[PBE+U] Eu3Ni2In7 (#65): lattice constant a = 4.777 Å, lattice constant b = 27.33 Å, lattice constant c = 4.771 Å
[PET-OMat-S (machine-learned potential)] ordered NiGe0.5Si0.5 (#26), uniaxial [010] strain of -1.5%: volume = 12.8 Å³ per atom